gaseous ReO2⁺, triplet, cation of: rhenium dioxide
functional: ωB97X-D3(BJ)
remark: a ground state's spin is unsure
zero-point energy: 0.158 eV

gaseous GeMe3(tBu)⁺, doublet, cation of: (tert-butyl)trimethylgermane
functional: ωB97X-D3(BJ)
zero-point energy: 6.299 eV

gaseous MoCl(NCMe)⁺, quintet, cation of: (acetonitrile)chloromolybdenum
functional: ωB97X-D3(BJ)
zero-point energy: 1.314 eV
lowest harmonic wavenumber: 46 cm-1
highest harmonic wavenumber: 3172 cm-1

gaseous PbO2⁻, doublet, anion of: lead dioxide
functional: ωB97X-D3(BJ)
zero-point energy: 0.074 eV

gaseous GeCl2(NMe2)⁻, singlet, anion of: dichloro(dimethylamido)germanium
functional: ωB97X-D3(BJ)
zero-point energy: 2.289 eV

gaseous HfCl3(OSiMe3)⁺, doublet, cation of: trichloro(trimethylsiloxo)hafnium
functional: ωB97X-D3(BJ)
zero-point energy: 3.178 eV

gaseous GaH2Ph⁺, doublet, cation of: dihydrido(phenyl)gallium
functional: ωB97X-D3(BJ)
zero-point energy: 2.784 eV

gaseous SiH2I, name: iodosilyl radical
functional: ωB97X-D3(BJ)
zero-point energy: 0.437 eV

gaseous AlCl3(PMe3), name: trichloro(trimethylphosphine)aluminium
functional: ωB97X-D3(BJ)
zero-point energy: 3.282 eV

gaseous TeMe, name: methyltellurium
functional: ωB97X-D3(BJ)
zero-point energy: 0.958 eV
lowest harmonic wavenumber: 512 cm-1
highest harmonic wavenumber: 3180 cm-1

gaseous TiCl2(NMe2)2, name: dichlorobis(dimethylamido)titanium
functional: ωB97X-D3(BJ)
zero-point energy: 4.575 eV

gaseous AsOCl3, name: trichlorooxoarsenic
functional: ωB97X-D3(BJ)
zero-point energy: 0.213 eV
lowest harmonic wavenumber: 153 cm-1
highest harmonic wavenumber: 1054 cm-1

gaseous BH3(AsH3)⁺, doublet, cation of: (arsine)trihydridoboron
functional: ωB97X-D3(BJ)
zero-point energy: 1.428 eV
lowest harmonic wavenumber: 114 cm-1
highest harmonic wavenumber: 2776 cm-1

gaseous PtO3⁺, doublet, cation of: platinum trioxide
functional: ωB97X-D3(BJ)
zero-point energy: 0.190 eV

gaseous IrOBr4⁻, triplet, anion of: tetrabromooxoiridium
functional: ωB97X-D3(BJ)
zero-point energy: 0.170 eV
lowest harmonic wavenumber: 47 cm-1
highest harmonic wavenumber: 975 cm-1

gaseous Co(CO)2(NO)⁺, doublet, cation of: dicarbonyl(nitrosyl)cobalt
functional: ωB97X-D3(BJ)
zero-point energy: 0.612 eV
lowest harmonic wavenumber: 35 cm-1
highest harmonic wavenumber: 2313 cm-1